First-principles data

When C on O's site with added H near the interface of amorphous HfO2 on amorphous In2O3 (2.3 Å into the amorphous In2O3 from interface 1) is calculated with HISS (remark: one site in one model; one charge is only metastable; the glass itself may hold the carrier; the passivant doesn't stay bonded at the defect; a nearby site is lower; a lower state of another sort isn't counted; includes a wider rearrangement of the stack; an unsure charge correction; its depth differs with its charge; the same calculation in HSE06 missed its lab check), the transition level above valence band of amorphous In2O3 (+7/+5) is 3.54 eV.